DFT results

| crystal | space group | system | method | remark | result |
|---|---|---|---|---|---|
| MnPdTe | R3m | Cd substituting for Mn, 1 in 8 | DFT-r2SCAN | - | density of states within about 0.4 eV of the Fermi level 0.104 states/eV per atom; spin polarisation near the Fermi level -3.22 %; net spin moment of the cell 4.995 μB; largest spin moment on one atom 4.303 μB |
| SrLa2Bi9 | P4/mmm | - | DFT-HSE06 | - | density of states within about 0.4 eV of the Fermi level 0.484 states/eV per atom |
| Sc3MnCu2Pb3 | Amm2 | - | PET-OMat-S (machine-learned potential) | - | shear modulus (Hill average) 26.56 GPa; Young's modulus (Hill average) 71.32 GPa; highest zone-centre vibration of the computed cell 210.1 cm⁻¹; Poisson's ratio (Hill average) 0.342; longitudinal speed of sound in a polycrystal 3.644 km/s; transverse speed of sound in a polycrystal 1.784 km/s |
| La3Y6In9Bi2Te16 | P1 | middle impurity pair | r2SCAN+SOC | doubtful: it includes the strain energy of another functional's geometry | interaction energy of the pair (negative for attraction) 0.059 eV |
| MoRh2Al | P4/mmm | O_i^{×}, 32 atoms/cell | PBEsol+U | - | density of states within about 0.4 eV of the Fermi level 0.390 states/eV per atom |
| Hf2Ti2Se7Te | Pm | - | SCAN+rVV10 | - | density of states within about 0.4 eV of the Fermi level 0.275 states/eV per atom |
| Pt2NiCu9 | P-3m1 | - | DFT-PBEsol | - | density of states within about 0.4 eV of the Fermi level 0.600 states/eV per atom |
| CeCoGeH | - | film, in (100) orientation,, thickness ≈ 10 Å, La substituted for the outermost Ce | DFT-HSE06 | - | computed band gap 0.00 eV |
| Al5P3As2 | Cm | - | DFT-HSE06 | - | computed widest gap near the Fermi level 2.117 eV; computed gap between filled and empty levels 2.117 eV |
| MnSb2S4 | P-1 | Cl_S (site 2 of 4), site fraction 1/16 | PBEsol+DMFT | not the ground state | largest lasting moment of a d shell in the paramagnet 4.793 μB; largest instantaneous moment of a d shell 4.816 μB |
| V2CuAl | P4/mmm | neutral Al-on-V antisite, 32-atom cell, from the pure elements | PET-OMAD-S (machine-learned potential) | - | formation energy -0.10 eV |
| V4C3 | Cmmm | neutral V vacancy (5-fold site), 28-atom cell | DFT-r2SCAN | - | mean outward shift of the defect site's first shell of neighbours 0.002 Å; largest shift of a host atom 0.098 Å |
| Heusler HoCu2In(110) surface | - | 9.2-Å-thick slab | DFT-PBEsol | - | magnetic moment 0.92 μB/atom |
| Pb2Sn2Te3Se | Cm | - | r2SCAN+rVV10 | doubtful: the cell and its end members may not have kept one structure | energy of mixing from PbSnSe2 and PbSnTe2 in the P21/m structure 35.40 meV/atom |
| Mg3SeTe2 | Cc | Ca_Mg (site 1 of 3), site fraction 1/18 | DFT-HSE06 | - | lattice constant a 7.730 Å; lattice constant b 13.40 Å; lattice constant c 7.756 Å; mean distance from the doped site to its 4 nearest neighbours 2.928 Å; change in volume per atom 1.635 % |
| FeSN | Pmn21 | - | rVV10 | doubtful: it includes the strain energy of another functional's geometry | formation energy -0.10 eV/atom |
| Cd4FeOTeSe3 | P1 | - | DFT-PBEsol | - | magnetic moment 0.40 μB/atom |
| Ba2SrMnS4O2 | I4/mmm | - | OFR2 | - | magnetic moment 0.12 μB/atom |
| β-RbSiH3(001) surface | - | 13.2-Å-thick slab | DFT-r2SCAN | - | distance between the film's outermost nuclei 11.15 Å; shortest distance between two atoms 1.532 Å |
| Cu4Al4Te3SeS4 | P1 | - | PET-MAD-S 1.6+D3(BJ) (machine-learned potential) | - | volume 21.5 Å³/atom |
| Mg4Cu2Zn(0001) surface | R-3m | 7.0-Å-thick slab | r2SCAN+D3(BJ)-ATM | - | surface energy 1.01 J/m2 |
| CaMgSbI | R-3m | free-standing 2D crystal, layer number N = 1 | rVV10 | - | ionization potential 5.24 eV |
| PbCdBr2I2 | C2/m | free-standing 2D crystal, layer number N = 1 | DFT (LDA) | - | ionization potential 6.63 eV |
| InGaAl2B2P6 | P1 | - | DFT-PBEsol | doubtful | static dielectric constant 12.2 |